Computed values

When aqueous Ge-Si scission with HCl as the etching species (GeH2(SiH3)-SiH3 cluster for SiGe) (3 additional explicit water molecules, 1 M preassociated etchant, direct pathway without adduct formation) is calculated with B3LYP-D4/C-PCM (remark: this method missed its lab check; ωB97M-V's barriers for Ge and SiGe are far above those from measured etch rates), the Gibbs energy change at 25 °C on going from the structure at the foot of the ωB97M-V barrier to the one at its top is 158.7 kJ/mol.